Simulation summary

Within LAK on r²SCAN geometries, an In atom (bonded to 6 O; 3.94 Å from the defect) at an O vacancy (charge 0; the missing O was bonded to 2 In and 1 Ga; nearest metals In at 2.4 Å, In at 2.5 Å, Ga at 3.1 Å, Ga at 3.4 Å and In at 3.5 Å) in reduced-density amorphous InGaZnO$_{4}$ (ρ = 5.24 g cm⁻³) (remark: such values missed their lab check, which had only other elements; a learned potential made the glass) is found to have a quadrupole coupling C_Q of ¹¹⁵In of 142 MHz.
Within PBEsol on HSE06 geometries, $\mathrm{Mg_{In}}$ in cubic In$_{2}$O$_{3}$ (charge 0, spin 1/2, on the In site with 6 O at a mean 2.19 Å, about C2 symmetry, nucleus: In with 6 O at 2.12 to 2.24 Å, 4.99 Å from the atom with the most spin, mean of 2 alike) (remark: a lower, rearranged state exists) is found to have a quadrupole coupling eQVzz/h of ¹¹⁵In of -120 MHz and a net spin on the atom (in its Voronoi cell) of 0.000 electrons.
$\mathrm{Gd_{Zr}}$ in HfZrO$_{4}$ (space group Cmmm, #65) was studied in r²SCAN with HSE06 band edges (remark: a further charge may be stable; this method missed its lab check), where its highest stable charge equals 0.00 e and its lowest stable charge equals -1 e.
An ordered monolayer of the alcohol C18H38O (R-OH → RO* + H*, R = octadecyl, H* on a surface anion) on clean (0001) facet of α-phase Al$_{2}$O$_{3}$ (2.56 molecules/nm², 1 per cell) was studied in r²SCAN+rVV10 on rev-vdW-DF2 geometries (remark: not checked against measurements), where its reaction energy per molecule (from the uncoated surface and the gas, negative if favourable) equals -3.22 eV.
Within r²SCAN+rVV10, dicarbonyl(methylcyclopentadienyl)(nitrosyl)molybdenum adsorbed on amorphous Si$_{3}$N$_{4}$, surface groups: 4.3 NH$_{2}$/nm² + 4.3 NH/nm² (lateral cell area: 1.16 nm²) (remark: not checked against measurements; one patch of a glass that a learned potential made; the slab has a lower form) is found to have a molecular adsorption energy (negative if bound) of -0.87 eV.
the gas-phase dissociation Ru(allyl)I(CO) → RuI(CO) + allyl was studied in B2GP-PLYP-D3(BJ)//ωB97X-D3(BJ) (remark: not checked against measurements; a ground state's spin is unsure), where its bond dissociation energy at 0 K equals 3.75 eV.
$\mathrm{Al_{Co}}$ in CoSi$_{2}$ (space group Fm$\bar{3}$m, #225) was studied in PBEsol + defect scattering theory (remark: not checked against measurements), where its residual resistivity in the dilute limit equals 4.80 μΩ cm per at.%.
Within scalar-relativistic LDA, a single gas-phase pair of neutral S and Pt atoms (zero of energy at infinitely separated atoms, lowest electronic state obtained) (remark: not checked against measurements; lacks spin-orbit coupling, which matters here) is found to have an interaction energy (1 Å apart) of 124.1 eV, an interaction energy (1.1 Å apart) of 74.08 eV, an interaction energy (1.2 Å apart) of 43.48 eV, an interaction energy (1.3 Å apart) of 24.34 eV, an interaction energy (1.4 Å apart) of 12.19 eV and an interaction energy (1.5 Å apart) of 4.482 eV.
gaseous RuOF4⁻ (doublet, anion of: tetrafluorooxoruthenium) was studied in ωB97M-V//ωB97X-D3(BJ) (remark: a ground state's spin is unsure), where its electronic energy of the quartet relative to the doublet equals 0.17 eV.
Within ωB97M-V/C-PCM//B3LYP-D4, the cleavage of the Si–O bond by aqueous H$_{2}$F$_{3}$⁻ in the Si(OH)$_{2}$F-OSiH$_{3}$ cluster model of SiO$_{2}$ (explicit solvation by 3 further H2O, 1 mol dm⁻³ etchant, by an associative mechanism) (remark: this method missed its lab check) is found to have a Gibbs energy barrier at 25 °C (largest rise from the reactants or any minimum reached first) of 41.3 kJ/mol and a log10 of the Eyring rate per bond in s⁻¹ (25 °C, 1 mol/L of etchant) of 5.6.
the aqueous oxidation of the Si-H bond of Si-H on the dimer of a nine-atom cage cut from Si(100) and capped with H (a cluster model of silicon) by peracetic acid (one-step oxidation pathway at c$_{etchant}$ = 1 M, model with 3 additional explicit H₂O) was studied in LC-ωPBE-D3(BJ)/SMD//B3LYP-D4 (remark: this method missed its lab check), where its Gibbs energy of the reactant complex relative to the separated reactants (25 °C) equals 20.9 kJ/mol, its Gibbs energy of the transition state relative to the separated reactants (Si-O forms, H-O forms, Si-H breaks, O-O breaks and 2 H transfers, 25 °C) equals 159.6 kJ/mol and its Gibbs energy of the product complex relative to the separated reactants (25 °C) equals -393.8 kJ/mol.
Within optB88-vdW//rev-vdW-DF2, the reaction Mo(PF3)6(g) + 12 (CH3)3CNH2(g) → Mo(s) + 12 CH3C(CH2)CH3(g) + 6 N2(g) + 6 PH3(g) + 18 HF(g) (remark: this method missed its lab check, putting depositions too far uphill) is found to have an electronic reaction energy of 29.69 eV, a reaction free energy with each gas at 1 bar (200 °C) of 4.58 eV, a reaction free energy with each gas at 1 bar (300 °C) of 0.11 eV and a reaction free energy with each gas at 1 bar (400 °C) of -4.36 eV.
Within LDA on r²SCAN+rVV10 geometries, a free-standing (100) film of 6 cation layers cut from β (C2/m) Ga2O3 (indexed on a 12.2 × 3.0 × 5.8 Å cell, 2×1 cell, with 1 H2O taken up on each face per 35 Å² cell) (remark: not checked against measurements) is found to have an energy relative to the bulk β (C2/m) phase and free H2O at 0 K of 64.0 meV per cation.
Within rev-vdW-DF2, the reaction Mo((CH3)3CN)2(N(CH3)2)2* → Mo((CH3)3CN)2(CH3NCH2)(N(CH3)2)* + H* on Si-terminated hexagonal MoSi2(10-11) (remark: this method puts whole depositions too far uphill) is found to have a reaction energy (each species adsorbed separately) of -0.60 eV.
Within PBE0-D3(BJ)/SMD//B3LYP-D4 with no outer waters and a literature proton hydration energy, the reaction [Ru(C$_{3}$H$_{4}$N$_{2}$)(H$_{2}$O)$_{5}$]²⁺ ⇌ [Ru(C$_{3}$H$_{4}$N$_{2}$)(OH)(H$_{2}$O)$_{4}$]⁺ + H⁺ in aqueous solution (ligand, in any protonation state: imidazole) (remark: the same calculation in ωB97M-V/SMD missed its lab check; the method's mean absolute error on like measurements is 4.1 log units) is found to have a pKa at 25 °C of 11.1.
Within RPBE-D3//r²SCAN+rVV10, adsorbed SiH$_{4}$ on clean AlN(10$\bar{1}$0) (1.08 intact molecules per nm²) (remark: not checked against measurements; at best metastable, as a reacted form is lower in r2SCAN+rVV10) is found to have an adsorption energy (negative if bound) of -0.54 eV.